DFT results

* vapor-phase ligand metathesis of Hf(CH₃O)₄ with Si₂H₆ giving HfH(CH₃O)₃ and CH₃OSiH₂SiH₃: ωB97X-D3(BJ) entropy of activation at 298 K and 1 bar (singlet pathway, from separated reactants) -159.7 J/(mol K), zero-point vibrational energy contribution to the enthalpy of activation from separated reactants along the singlet path 9.7 kJ/mol
* second intermediate in the aqueous cleavage of the Si-Si bond of Si(OSiH3)2(SiH3)-SiH3 (a cluster model of silicon under its native oxide) by OH⁻, 3 further explicit waters, etchant at 1 mol/L, associative path; at this point: with the bond broken and a new group on the center: B3LYP-D4/C-PCM interatomic distance r(Si-Si) for the bond to the departing group 4.448 angstrom
* beta-gallium(III) oxide in C2/m, no. 12, fluorine–nitrogen complex (F_O–N_O), charge +1, spin 1/2, on the O site with 3 Ga at a mean 1.91 Å and the O site with 3 Ga at a mean 1.87 Å, about C1 symmetry, nucleus: Ga with 3 O at 1.83 to 1.86 Å and 1 N at 1.90 Å, 1.9 Å from the atom with the most spin: HSE (remark: the isotropic part lacks core polarization) smallest-magnitude principal value of the ⁶⁹Ga hyperfine tensor -113 MHz, middle principal value of A(⁶⁹Ga) by magnitude -120 MHz, principal value of A(⁶⁹Ga) with the greatest magnitude -122 MHz
* α-PbO₂ phase of TiO₂ with 2 lutetium in place of titanium and 1 oxygen vacancy per 12 formula units, lowest arrangement found, stress-free, space group P1: r2SCAN+rVV10 (remark: not checked against measurements; the α-PbO2-type cell is partly reconstructed; the α-PbO2-type cell's phonons weren't tested) average length of the bonds to titanium 1.921 angstrom, Ti effective coordination number 5.2, average length of the bonds to lutetium 2.197 angstrom, Lu effective coordination number 6.1